Computed values

crystal & system & method & remark & result \\
\hline
reaction of RuF5 with HCOOH to form Ru(HCOO)F4 and HF in the gas phase & - & ωB97M-V//ωB97X-D3(BJ) & this method missed its lab check on transition metals' reaction enthalpies & enthalpy change from reactants to products at 298 K -87.3 kJ mol⁻¹; ΔG of reaction at 100 °C and 1 bar -71.5 kJ mol⁻¹; ΔG of reaction at 200 °C and 1 bar -67.6 kJ mol⁻¹; ΔG of reaction at 300 °C and 1 bar -64.0 kJ mol⁻¹; ΔG of reaction at 400 °C and 1 bar -60.6 kJ mol⁻¹ \\
gas-phase abstraction Ru(PhEt)(chd) + F → Ru(cyclo[C(CHCH3)CHCHCHCHCH])(chd) + HF & PhEt: ethylbenzene, chd: 1,3-cyclohexadiene & PW6B95-D3(BJ)//ωB97X-D3(BJ) & the same calculation in ωB97M-V missed its lab check on transition metals' reaction enthalpies & enthalpy change from reactants to products at 298 K -193.7 kJ mol⁻¹ \\
addition channel of the gas-phase CrO2Cl2 + CH3OH reaction leading to Cr(OHCH2O)(OH)Cl2 & - & r²SCAN-D4//ωB97X-D3(BJ) & not checked against measurements & enthalpy change from reactants to products at 298 K -147.8 kJ mol⁻¹ \\
gas-phase oxidative addition Rh(MeCp) + GeH4 → RhH(GeH3)(MeCp) & - & PW6B95-D3(BJ)//ωB97X-D3(BJ) & the same calculation in ωB97M-V missed its lab check on transition metals' reaction enthalpies; a species has a lower, rearranged form; a species has a lower isomer & enthalpy change from reactants to products at 298 K -164.4 kJ mol⁻¹ \\
metathesis reaction WF6 + Ga(CH3)3 → W(CH3)F5 + Ga(CH3)2F in the gas phase & - & r²SCAN-D4//ωB97X-D3(BJ) & not checked against measurements & enthalpy change from reactants to products at 298 K 48.3 kJ mol⁻¹ \\
metathesis reaction Nb(CH3)3F2 + Al(CH3)3 → Nb(CH3)4F + Al(CH3)2F in the gas phase & - & CCSD(T)//ωB97X-D3(BJ) & not checked against measurements & enthalpy change from reactants to products at 298 K 23.4 kJ mol⁻¹ \\
gas-phase reaction between Al(CH3)2Cl and SiHCl yielding the insertion product Al(SiHClCH3)(CH3)Cl & - & r²SCAN-D4//ωB97X-D3(BJ) & - & enthalpy change from reactants to products at 298 K -203.8 kJ mol⁻¹ \\
the gas-phase oxidative addition RhCl(CO)2 + H2S → RhH(SH)Cl(CO)2 & - & PBE0-D3(BJ)//ωB97X-D3(BJ) & the same calculation in ωB97M-V missed its lab check on transition metals' reaction enthalpies & enthalpy change from reactants to products at 298 K -41.7 kJ mol⁻¹ \\
reaction of Hf(NH2)F3 with NH3 to form Hf(NH2)2F2 and HF in the gas phase & - & CCSD(T)//ωB97X-D3(BJ) & the same calculation in ωB97M-V missed its lab check on transition metals' reaction enthalpies & enthalpy change from reactants to products at 298 K 107.3 kJ mol⁻¹ \\
gas-phase protolysis Pt(CH3)2CpCl + HCl → Pt(CH3)CpCl2 + CH4 & - & ωB97M-V//ωB97X-D3(BJ) & this method missed its lab check on transition metals' reaction enthalpies & enthalpy change from reactants to products at 298 K -45.6 kJ mol⁻¹; ΔG of reaction at 100 °C and 1 bar -42.5 kJ mol⁻¹; ΔG of reaction at 200 °C and 1 bar -41.8 kJ mol⁻¹; ΔG of reaction at 300 °C and 1 bar -40.9 kJ mol⁻¹; ΔG of reaction at 400 °C and 1 bar -39.9 kJ mol⁻¹ \\
gas-phase protolysis Ir(MeCp)(cod) + N2H4 → Ir(NH2NH)(cod) + MeCpH & MeCpH: 1-methylcyclopentadiene, cod: 1,5-cyclooctadiene & PW6B95-D3(BJ)//ωB97X-D3(BJ) & the same calculation in ωB97M-V missed its lab check on transition metals' reaction enthalpies & enthalpy change from reactants to products at 298 K 145.8 kJ mol⁻¹ \\
the gas-phase ligand exchange Mo(CH2CHCH2)Cp(CO)2 + BCl3 → MoCpCl(CO)2 + BCl2CH2CHCH2 & - & r²SCAN-D4//ωB97X-D3(BJ) & not checked against measurements & enthalpy change from reactants to products at 298 K 82.0 kJ mol⁻¹ \\
reaction of GeH4 with H2O2 to form GeH3OOH and H2 in the gas phase & - & PW6B95-D3(BJ)//ωB97X-D3(BJ) & - & enthalpy change from reactants to products at 298 K -12.6 kJ mol⁻¹ \\
gas-phase reaction between WOF4 and SiF2 yielding the insertion product WO(SiF3)F3 & - & PBE0-D3(BJ)//ωB97X-D3(BJ) & the same calculation in ωB97M-V missed its lab check on transition metals' reaction enthalpies & enthalpy change from reactants to products at 298 K -151.0 kJ mol⁻¹ \\
gas-phase abstraction Cu(P(CH3)3)Cp + O → Cu(P(CH2)(CH3)2)Cp + OH & - & r²SCAN-D4//ωB97X-D3(BJ) & the same calculation in ωB97M-V missed its lab check on transition metals' reaction enthalpies & enthalpy change from reactants to products at 298 K -39.2 kJ mol⁻¹ \\
metathesis reaction YCl3 + Zn(C2H5)2 → Y(C2H5)Cl2 + Zn(C2H5)Cl in the gas phase & - & PW6B95-D3(BJ)//ωB97X-D3(BJ) & not checked against measurements & enthalpy change from reactants to products at 298 K 58.6 kJ mol⁻¹ \\
gas-phase reaction between MoO2Br2 and SiHCl yielding the insertion product MoO2(SiHBrCl)Br & - & CCSD(T)//ωB97X-D3(BJ) & the same calculation in ωB97M-V missed its lab check on transition metals' reaction enthalpies; a species has a lower, rearranged form & enthalpy change from reactants to products at 298 K -156.4 kJ mol⁻¹ \\
gas-phase ligand exchange Rh(acac)(cod) + SiH3N(CH3)2 → Rh(N(CH3)2)(cod) + SiH3OC(CH3)(CHC(CH3)(O)) & acac: acetylacetonate, cod: 1,5-cyclooctadiene & PW6B95-D3(BJ)//ωB97X-D3(BJ) & not checked against measurements & enthalpy change from reactants to products at 298 K 156.4 kJ mol⁻¹ \\
gas-phase ligand exchange Sc(Me-amd)3 + BH3 → ScH(Me-amd)2 + BH2N(C(CH3)(NCH3))(CH3) & Me-amd: N,N'-dimethylacetamidinate & r²SCAN-D4//ωB97X-D3(BJ) & not checked against measurements & enthalpy change from reactants to products at 298 K 43.5 kJ mol⁻¹ \\
addition channel of the gas-phase WOF4 + Si2H6 reaction leading to W(SiH3O)(SiH3)F4 & - & r²SCAN-D4//ωB97X-D3(BJ) & not checked against measurements & enthalpy change from reactants to products at 298 K 11.9 kJ mol⁻¹ \\
reaction of BBrI2 with HI to form BI3 and HBr in the gas phase & - & CCSD(T)//ωB97X-D3(BJ) & - & enthalpy change from reactants to products at 298 K 10.7 kJ mol⁻¹ \\
gas-phase oxidative addition Rh(hfac)(CO) + CH3OH → RhH(CH3O)(hfac)(CO), hfac = 1,1,1,5,5,5-hexafluoropentane-2,4-dionate & hfac: hexafluoroacetylacetonate & r²SCAN-D4//ωB97X-D3(BJ) & the same calculation in ωB97M-V missed its lab check on transition metals' reaction enthalpies & enthalpy change from reactants to products at 298 K -65.9 kJ mol⁻¹ \\
reaction of RuCl4 with N2H4 to form Ru(NH2NH)Cl3 and HCl in the gas phase & - & ωB97M-V//ωB97X-D3(BJ) & this method missed its lab check on transition metals' reaction enthalpies; a ground state's spin is unsure & enthalpy change from reactants to products at 298 K -63.8 kJ mol⁻¹; ΔG of reaction at 100 °C and 1 bar -61.1 kJ mol⁻¹; ΔG of reaction at 200 °C and 1 bar -61.1 kJ mol⁻¹; ΔG of reaction at 300 °C and 1 bar -61.4 kJ mol⁻¹; ΔG of reaction at 400 °C and 1 bar -62.0 kJ mol⁻¹ \\
reaction of Ru(OH)2Cl2 with H2O to form Ru(OH)3Cl and HCl in the gas phase & - & PW6B95-D3(BJ)//ωB97X-D3(BJ) & the same calculation in ωB97M-V missed its lab check on transition metals' reaction enthalpies & enthalpy change from reactants to products at 298 K 19.5 kJ mol⁻¹ \\
protonolysis channel of the gas-phase RuF5 + CH3CH(CH3)OH reaction leading to Ru(CH3CH(CH3)O)F4 + HF & - & r²SCAN-D4//ωB97X-D3(BJ) & the same calculation in ωB97M-V missed its lab check on transition metals' reaction enthalpies & enthalpy change from reactants to products at 298 K -74.6 kJ mol⁻¹ \\
reaction of W(CH3)4(OH)2 with H2O to form W(CH3)3(OH)3 and CH4 in the gas phase & - & PBE0-D3(BJ)//ωB97X-D3(BJ) & the same calculation in ωB97M-V missed its lab check on transition metals' reaction enthalpies & enthalpy change from reactants to products at 298 K -116.0 kJ mol⁻¹ \\
metathesis reaction GeH2Cl2 + AlH3 → GeH3Cl + AlH2Cl in the gas phase & - & PBE0-D3(BJ)//ωB97X-D3(BJ) & not checked against measurements & enthalpy change from reactants to products at 298 K -92.6 kJ mol⁻¹ \\
the gas-phase abstraction Nb((CH3)3CN)(N(CH3)2)3 + CH3 → Nb((CH3)3CN)(CH3NCH2)(N(CH3)2)2 + CH4 & - & PW6B95-D3(BJ)//ωB97X-D3(BJ) & the same calculation in ωB97M-V missed its lab check on transition metals' reaction enthalpies & enthalpy change from reactants to products at 298 K -75.9 kJ mol⁻¹ \\
reaction of SiH2Cl2 with CH3SH to form SiH2ClSCH3 and HCl in the gas phase & - & ωB97M-V//ωB97X-D3(BJ) & - & enthalpy change from reactants to products at 298 K 32.3 kJ mol⁻¹; ΔG of reaction at 100 °C and 1 bar 36.1 kJ mol⁻¹; ΔG of reaction at 200 °C and 1 bar 37.3 kJ mol⁻¹; ΔG of reaction at 300 °C and 1 bar 38.4 kJ mol⁻¹; ΔG of reaction at 400 °C and 1 bar 39.5 kJ mol⁻¹ \\
reaction of SiH2I2 with H2O2 to form SiH2IOOH and HI in the gas phase & - & PW6B95-D3(BJ)//ωB97X-D3(BJ) & - & enthalpy change from reactants to products at 298 K -8.3 kJ mol⁻¹ \\
the gas-phase ligand exchange In(CH3)F2 + Al(CH3)3 → In(CH3)2F + Al(CH3)2F & - & PBE0-D3(BJ)//ωB97X-D3(BJ) & not checked against measurements & enthalpy change from reactants to products at 298 K -117.7 kJ mol⁻¹ \\
reaction of MoH(O)2Cl with H2 to form MoH2(O)2 and HCl in the gas phase & - & ωB97M-V//ωB97X-D3(BJ) & this method missed its lab check on transition metals' reaction enthalpies & enthalpy change from reactants to products at 298 K 133.7 kJ mol⁻¹; ΔG of reaction at 100 °C and 1 bar 127.7 kJ mol⁻¹; ΔG of reaction at 200 °C and 1 bar 126.4 kJ mol⁻¹; ΔG of reaction at 300 °C and 1 bar 125.3 kJ mol⁻¹; ΔG of reaction at 400 °C and 1 bar 124.3 kJ mol⁻¹ \\